DFT results

Within r²SCAN+rVV10, the (100) face of CaGe$_2$MnPd (I$\bar{4}$m2, #119) (film 4.1 angstroms in thickness) is found to have a density of states within about 0.2 eV of the Fermi energy of 0.482 states/eV per atom and a largest atomic spin magnetic moment of 4.210 μ_B. A Na-for-Ca substitution ($\mathrm{Na_{Ca}}$) in CaMg$_3$O$_4$ (Cmmm, #65) (sublattice concentration 1/6) was studied in HSE06, where its computed largest energy gap near the Fermi level equals 5.853 eV and its computed E$_{gap}$ (HOMO-LUMO) equals 0.000 eV. A Co-for-Cr substitution ($\mathrm{Co_{Cr}}$) in CrNiP$_2$Sr (I$\bar{4}$m2, #119) (sublattice concentration 1/5) was studied in r2SCAN, where its substitution energy E$_{sub}$ equals -0.40 eV. Within PBEsol, the (001) face of Pd$_5$Te$_2$ (C2/m, #12) (film 11.8 angstroms in thickness) (remark: doubtful: a label or description may not fit the structure that was computed) is found to have an E$_{vac}$ − E$_F$ of 4.60 eV. The (0001) surface of Sr3RhN3 (P63/m) (10.5 Å film) was studied in r2SCAN, where its γ$_{surf}$ equals 0.76 J m⁻². Ta3NbNi4 (I4mm) was studied in PBEsol, where its longitudinal wave speed c$_L$ in a polycrystal equals 5.120 km s⁻¹, its isotropic aggregate V$_S$ equals 2.543 km s⁻¹ and its elastic-constant Debye temperature T$_D$ equals 351.8 K. The (100) surface of TiFe2Al5 (I4/mmm) (3.9 Å film) was studied in HSE12s, where its E$_{vac}$ − E$_F$ equals 4.26 eV. The (10-10) surface of YPt2Sn (P63/mmc) (7.8 Å film) was studied in HSE06 (remark: doubtful: it includes the strain energy of another functional's geometry), where its γ$_{surf}$ equals 1.76 J m⁻². BaCrCuS$_3$ (P2$_1$/m, #11) was studied in PBE0, where its computed energy gap equals 2.01 eV. An As-for-S substitution ($\mathrm{As_{S}}$) (site 1 of 2) in CdCu$_2$GeS$_3$Te (Cm, #8) (sublattice concentration 1/12) was studied in LDA, where its computed E$_{gap}$ (HOMO-LUMO) equals 0.000 eV. Within HSE06+D3(BJ), Se$_8$SnTi$_2$Zr (P2/m, #10) is found to have a computed energy gap of 0.20 eV. ordered CuAl$_{0.5}$In$_{0.25}$Ga$_{0.25}$O$_2$ (C2/m, #12) was studied in SevenNet-l3i5 (machine-learned potential), where its Voigt–Reuss–Hill shear modulus equals 58.07 GPa, its Hill-averaged Young's modulus equals 154.9 GPa, its frequency of the highest optical mode at Γ in the computed cell equals 713.4 1/cm, its ΔH$_{mix}$ relative to Cu$_2$AlGaO$_4$ (P2/m) and Cu$_2$AlInO$_4$ (P2/m) equals 14.04 meV per atom, its Poisson's ratio (Hill) equals 0.334 and its longitudinal wave speed c$_L$ in a polycrystal equals 6.439 km s⁻¹. The (001) face of GeNbSc (I4/mmm, #139) (film 22.2 angstroms in thickness) was studied in r²SCAN+SOC, where its γ$_{surf}$ equals 1.02 J m⁻². A neutral Pt antisite on the Hf site ($\mathrm{Pt_{Hf}}$) in HfMg$_2$Pt$_3$ (P$\bar{3}$m1, #164) (cell size N$_{atoms}$ = 36) was studied in LDA, where its density of states within about 0.4 eV of the Fermi energy equals 0.453 states/eV per atom. An Y-for-Nb substitution ($\mathrm{Y_{Nb}}$) in AlB2-type niobium diboride (P6/mmm, #191) (dopant: Y, 4.17%) was studied in r2SCAN, where its density of states within about 0.4 eV of the Fermi energy equals 0.313 states/eV per atom. Within r²SCAN+SOC, SrCa3Zn8 (Cm) is found to have a density of states within about 0.4 eV of the Fermi energy of 0.502 states/eV per atom. The (100) face of B$_2$La$_3$N$_4$ (Immm, #71) (film 5.4 angstroms in thickness) was studied in PBEsol, where its computed energy gap equals 0.00 eV. Within r2SCAN, a neutral O monovacancy ($\mathrm{V_{O}}$) (site 5 of 5) in a sheet of B$_2$O$_9$S$_2$ (cell size N$_{atoms}$ = 52) (remark: doubtful) is found to have an ionisation energy of 9.13 eV. Within HSE06, the (100) face of BaFS (C2/m, #12) (film 5.9 angstroms in thickness) is found to have an average distance from each atom to its closest neighbor of 2.347 angstrom, a slab thickness between the outermost nuclei of 4.685 angstrom and a shortest interatomic distance of 2.095 angstrom. The (100) surface of Hf5C4N (C2/m) (4.7 Å film) was studied in r²SCAN+D3(BJ) (remark: doubtful: it includes the strain energy of another functional's geometry), where its γ$_{surf}$ equals 4.65 J m⁻². Within r²SCAN+SOC, a neutral Ru antisite on the Ir site ($\mathrm{Ru_{Ir}}$) in IrRu$_5$ (P$\bar{6}$2m, #189) (Ir-rich environment, 36 atoms per supercell) is found to have a defect formation energy of 0.24 eV. Within PBEsol, Mo$_3$Ta$_2$Ti (P4/mmm, #123) is found to have a c$_{33}$ of 321.1 GPa, a c$_{44}$ of 43.58 GPa, a Poisson's ratio (Hill) of 0.380, a longitudinal wave speed c$_L$ in a polycrystal of 4.981 km s⁻¹, an isotropic aggregate V$_S$ of 2.193 km s⁻¹ and an elastic-constant Debye temperature T$_D$ of 292.3 K. Within PBEsol, Fe5Ni6Ga (C2/m) is found to have a magnetic moment per atom of 1.29 μB per atom. A neutral Se monovacancy ($\mathrm{V_{Se}}$) in CrNaSe$_2$ (P$\bar{3}$m1, #164) (cell size N$_{atoms}$ = 36) was studied in r²SCAN+rVV10, where its computed largest energy gap near the Fermi level equals 0.351 eV and its computed E$_{gap}$ (HOMO-LUMO) equals 0.000 eV. The (110) surface of Ni5As2 (Ibam) (10.3 Å film) was studied in HSE06 (remark: doubtful: it includes the strain energy of another functional's geometry), where its γ$_{surf}$ equals 1.34 J m⁻². An Ag-for-Mg substitution ($\mathrm{Ag_{Mg}}$) (site 2 of 2) in Mg$_2$S$_7$Zn$_5$ (R3m, #160) (sublattice concentration 1/6) was studied in r2SCAN, where its substitution energy E$_{sub}$ equals 4.12 eV. In$_{23}$Pd$_3$SnY$_6$ (P2/m, #10) was studied in PBEsol, where its density of states within about 0.4 eV of the Fermi energy equals 0.377 states/eV per atom. Y8CP3Se3 (R-3m) was studied in PBEsol, where its density of states within about 0.4 eV of the Fermi energy equals 0.484 states/eV per atom. A sheet of Br$_2$SeSr$_2$ (R$\bar{3}$m, #166) (3-layer-thick film) was studied in HSE06+D3, where its EA equals 2.92 eV. Within PBEsol, AsCdPSi (I2$_1$2$_1$2$_1$, #24) is found to have a mean atomic volume of 22.3 Å3/atom. Within PBEsol, the (010) face of F$_6$K$_3$La (C2/m, #12) (film 6.7 angstroms in thickness) is found to have a γ$_{surf}$ of 0.23 J m⁻². Ag substituting for Ge in NbGe2 (P3212) (1 in 18) was studied in PBEsol, where its density of states within about 0.4 eV of the Fermi energy equals 0.345 states/eV per atom.